Calculated properties

With rev-vdW-DF2, we obtain for the reaction Zn(C2H5)2* → Zn(C2H5)* + C2H5* on Mo(110) precovered with 10.7 F per nm² (1.12 nm² cell) (remark: this method missed its lab check on clean surfaces' barriers; the layer rearranges into a higher form than its reference, and a lower one may exist; an adsorbed state may be short-lived; the layer has a lower arrangement that the search missed; no saddle, as the path falls straight to the products) an energy of the highest point on the proposed path relative to the adsorbed reactant of 0.15 eV.

Calculations on the reaction Ir(C2H4)(Cp)* → Ir(C2H4)* + (Cp)* on Ir(211) with r2SCAN+rVV10//rev-vdW-DF2 (remark: the same calculation in rev-vdW-DF2 missed its lab check; no saddle, as the path falls straight to the products; the top lies below the separated reactants or products) yield an energy of the highest point on the proposed path relative to the adsorbed reactant of -0.02 eV.